First-principles data

one Zn atom on a free-standing graphene membrane with a F-terminated nanopore made by removing one six-membered ring, with 6 rim atoms bearing one F each, activated state for permeation through the membrane
functional: r2SCAN+rVV10
remark: the spin state depends on the k-mesh
Hirshfeld spin population of Zn, N↑ − N↓: 0.19 Bohr magnetons
net spin moment: 0.32 Bohr magnetons